Simulation summary

Task: estimate the r2SCAN ΔSCF on r2SCAN+rVV10 geometries result for a Hf atom (in Cl2Hf; bonded to 2 Cl, and to 4 O of the surface) of the adsorbed product of the step O-H* + O-HfCl3* → (O)2HfCl2* + HCl (earlier: HfCl4 binds at O-H and loses Cl as HCl) on amorphous HfO2 with 6.7 OH per nm² (coverage 0.84 per nm²) (remark: not checked against measurements; one small patch, and a learned potential made the glass; the product may have lower forms; less sure for a transition metal in a compound).
Answer: Hf 4f7/2 BE shift from Hf with 4 bonded Cl neighbors in HfCl4 vapor -3.25 eV, Hf 4f7/2 XPS shift due to initial-state effects, relative to Hf with 4 bonded Cl neighbors in HfCl4 vapor -2.22 eV and Hf 4f7/2 BE shift due to final-state effects, referenced to Hf with 4 bonded Cl neighbors in HfCl4 vapor -1.03 eV